formula, symmetry, case, theory, largest principal value of the PBEsol BTE lattice thermal conductivity tensor at 300 K [W m⁻¹ K⁻¹], "average κL at 300 K without isotope scattering (PBEsol, phonon BTE) [W m⁻¹ K⁻¹]", PBEsol-BTE ratio of four-phonon to total scattering for heat-transporting modes at T = 300 K [%], "Λ50 (PBEsol phonon BTE, 300 K) [nm]", "a-axis lattice thermal conductivity at 300 K (BTE, PBEsol) [W m⁻¹ K⁻¹]", "κL along b at 300 K (BTE, PBEsol) [W m⁻¹ K⁻¹]", experiment
spinel MgRh2O4, Fd-3m, temperature: 300, DFT-PBEsol, 45.56, 45.79, 3.1, 150.2, 45.56, 45.56, -
AlN, F-43m, "temperature: 300, grain: 20", DFT-PBEsol, 288.79, 289.10, 2.4, 165.2, 288.79, 288.79, "AlN (wurtzite, P63mc): thermal conductivity = 180 W/(m K) (ceramic)"